DFT results

r²SCAN+rVV10 gives C10H2F4O2S (No. 2) a V_zz(S) of 17.3 ×10²¹ V/m², a S-site field-gradient asymmetry parameter of 0.69, an absolute value of the nuclear quadrupole coupling constant of sulfur of 29.0 MHz and a highest NQR transition frequency for S of 15.6 MHz.

r²SCAN+rVV10 predicts that intermetallic Fr2AgBi (No. 63) has a V_zz(Fr) of -11.0 ×10²¹ V/m², a Fr-site field-gradient asymmetry parameter of 0.21, a V_zz(Ag) of -18.9 ×10²¹ V/m², an Ag-site field-gradient asymmetry parameter of 0.07, a V_zz(Bi) of -22.8 ×10²¹ V/m² and a Bi-site field-gradient asymmetry parameter of 0.75.

r²SCAN+rVV10 predicts that ZnIn2Cl4 (P21/m) has a V_zz(Zn) of -0.94 ×10²¹ V/m², a Zn-site field-gradient asymmetry parameter of 0.30, an absolute value of the nuclear quadrupole coupling constant of zinc of 2.77 MHz and a highest NQR transition frequency for Zn of 0.816 MHz.

r²SCAN+U predicts that α-KMo2O2(PO4)(P2O7) has a V_zz(K) of -3.23 ×10²¹ V/m², a K-site field-gradient asymmetry parameter of 0.16, an absolute value of the nuclear quadrupole coupling constant of potassium of 4.71 MHz, a highest NQR transition frequency for K of 2.37 MHz, a V_zz(Mo) of 8.67 ×10²¹ V/m² and a Mo-site field-gradient asymmetry parameter of 0.14.

r2SCAN meta-GGA gives intermetallic TiNb10 (No. 12) a V_zz(Ti) of 0.16 ×10²¹ V/m², a Ti-site field-gradient asymmetry parameter of 0.52, an absolute value of the nuclear quadrupole coupling constant of titanium of 0.984 MHz and a highest NQR transition frequency for Ti of 0.205 MHz.

r²SCAN+U predicts that KNp(SO4)2 (No. 2) has a V_zz(K) of 1.93 ×10²¹ V/m², a K-site field-gradient asymmetry parameter of 0.48, an absolute value of the nuclear quadrupole coupling constant of potassium of 2.82 MHz and a highest NQR transition frequency for K of 1.46 MHz.

r2SCAN meta-GGA gives the zinc beryllium selenide ZnBeSe2 (No. 156) a V_zz(Zn) of -0.30 ×10²¹ V/m², a Zn-site field-gradient asymmetry parameter of 0.00, an absolute value of the nuclear quadrupole coupling constant of zinc of 0.879 MHz, a highest NQR transition frequency for Zn of 0.264 MHz, a V_zz(Be) of -0.055 ×10²¹ V/m² and a Be-site field-gradient asymmetry parameter of 0.00.

r2SCAN meta-GGA predicts that Ti2Co21B6 (Fm-3m) has a V_zz(Ti) of 0.00 ×10²¹ V/m², a V_zz(B) of 0.35 ×10²¹ V/m², a B-site field-gradient asymmetry parameter of 0.00, an absolute value of the nuclear quadrupole coupling constant of boron of 0.343 MHz and a highest NQR transition frequency for B of 0.171 MHz.

r2SCAN meta-GGA predicts that intermetallic YPdAu2 (No. 69) has a V_zz(Y) of 2.71 ×10²¹ V/m², an Y-site field-gradient asymmetry parameter of 0.04, a V_zz(Pd) of 12.7 ×10²¹ V/m², a Pd-site field-gradient asymmetry parameter of 0.95, an absolute value of the nuclear quadrupole coupling constant of palladium of 203 MHz and a highest NQR transition frequency for Pd of 54.1 MHz.

r2SCAN meta-GGA gives the cesium copper fluoride Cs2CuF8 (No. 12) a V_zz(Cs) of 6.15 ×10²¹ V/m², a Cs-site field-gradient asymmetry parameter of 0.45, an absolute value of the nuclear quadrupole coupling constant of cesium of 0.510 MHz, a highest NQR transition frequency for Cs of 0.107 MHz, a V_zz(Cu) of -14.9 ×10²¹ V/m² and a Cu-site field-gradient asymmetry parameter of 0.01.

r2SCAN meta-GGA gives intermetallic SrPd (No. 194) a V_zz(Sr) of 5.63 ×10²¹ V/m², a Sr-site field-gradient asymmetry parameter of 0.00, an absolute value of the nuclear quadrupole coupling constant of strontium of 41.5 MHz, a highest NQR transition frequency for Sr of 6.92 MHz, a V_zz(Pd) of -13.5 ×10²¹ V/m² and a Pd-site field-gradient asymmetry parameter of 0.00.

r2SCAN meta-GGA gives intermetallic CaAu4Al3 (No. 123) a V_zz(Ca) of -0.49 ×10²¹ V/m², a Ca-site field-gradient asymmetry parameter of 0.00, an absolute value of the nuclear quadrupole coupling constant of calcium of 0.479 MHz and a highest NQR transition frequency for Ca of 0.103 MHz.